* ScAl (space group Pm-3m), interstitial Sc, two Sc atoms sharing one Sc site, pair axis roughly ∥ ⟨101⟩: PBEsol + dilute-defect thermodynamics (remark: not checked against measurements) apparent defect formation energy at 300 °C, stoichiometric composition 4.10 eV, effective formation energy at 300 °C with 0.2 at.% excess Al 4.60 eV, effective formation energy at 300 °C with 0.2 at.% excess Sc 3.63 eV
* antipolar orthorhombic (Pbca) ZrO2 with Be on 6.25% of the cation sites and compensating vacancies on 3.12% of the O sites, stress-free, one quasi-random Zr30Be2O62 cell: PBEsol (remark: not checked against measurements) relative energy with respect to the ferroelectric Pca2_1 phase 0.4 meV per formula unit
* SiMe3Cl adsorbed on bare monoclinic HfO2(-111), molecularly adsorbed at 0.76 per nm²: r2SCAN+rVV10 (remark: not checked against measurements; at best metastable, as a reacted form is lower in r2SCAN+rVV10) adsorption energy, defined as E(adsorbate/surface) − E(surface) − E(free adsorbate) -0.87 eV
* Mo (110), bare, tetrakis(dimethylamido)hafnium adsorbed, 1.12 nm² surface unit cell: optB88-vdW//r2SCAN+rVV10 (remark: not checked against measurements) molecular adsorption energy (negative if bound) -3.25 eV